Calculated properties

## VMo2TaS8 [P-6m2], Ta_Mo[0], 36-atom supercell
LDA results
DOS near E_F (about ±0.4 eV): 0.436 states/eV per atom
spin polarisation near the Fermi level: -5.96 %
total magnetic moment per cell: 2.139 μ_B
maximum spin magnetic moment on a single atom: 0.650 μ_B

## Ta [P63/mmc], (0001) surface, 9.3 Å film
PBEsol results
DOS near E_F (about ±0.2 eV): 1.277 states/eV per atom

## CaIr2B2(010) slab [Fddd], film thickness 6.9 Å
LDA results
remark: doubtful: it includes the strain energy of another functional's geometry
surface energy γ: 2.24 J/m^2

## InGa4N2As3(11-20) slab [R3m], film thickness 5.6 Å
LDA results
remark: doubtful: the cell's symmetry or starting geometry may have kept it from a lower structure
ionization potential (IP): 5.04 eV

## MgY3Ir2RhZn2(010) slab [Amm2], film thickness 6.2 Å
PBEsol results
DOS near E_F (about ±0.2 eV): 0.579 states/eV per atom

## Au4AgZn2Al [R-3m], V_Au[0] (8-fold site), relative to the pure elements, supercell of 32 atoms
PBEsol results
formation energy E_f: 0.69 eV

## TaNbMo5P7 [P3m1], neutral Mo vacancy (site 2 of 5), 42-atom cell, from the pure elements
r²SCAN results
formation energy E_f: 2.81 eV

## ScZn2 [P63/mmc], Mg_Zn (6-fold site), substituted fraction x = 1/24
AM05 results
DOS near E_F (about ±0.4 eV): 0.886 states/eV per atom

## Ta3WAs4 [Cc]
PBEsol results
volume per atom: 17.1 Å³ per atom

## SnGe11 [R3], In_Sn, substituted fraction x = 1/4
PBEsol results
substitution energy E_sub: 0.36 eV

## La2Sb [P4/nmm]
r2SCAN-L results
calculated VBM–CBM gap: 0.00 eV
measured: La2Sb (I4/mmm): band gap 0 eV (a metal, no gap)

## Ba2VO4 [Fmmm]
r²SCAN results
density ρ: 6.093 g cm⁻³
avg. NN distance r_NN: 2.164 angstrom
average distance from Ba to its 9 nearest neighbors: 2.791 angstrom

## TaIrGe [F-43m], (110) surface, 10.5 Å film
r2SCAN+D3(BJ) results
workfunction: 4.45 eV

## YAgSSe [P21]
r²SCAN results
hole effective mass (harmonic mean over directions): 0.565 m0

## FeRh5Pt4 [P4/mmm]
PBEsol results
remark: not the ground state
cell parameter a: 2.705 angstrom
lattice parameter c: 18.97 angstrom
density ρ: 16.16 g cm⁻³
avg. NN distance r_NN: 2.660 angstrom
shortest interatomic distance: 2.555 angstrom

## La4Ge3 [I-43d], Ge_i[0], supercell size: 28 atoms, chemical potential limit: La-rich
SevenNet-0 (machine-learned potential) results
formation energy E_f: 2.20 eV